DFT results

According to GGA-PBEsol, trigonal AgSnGaF6 [P312, No. 149] (at 20 GPa) has an average volume per atom of 12 Å³ per atom.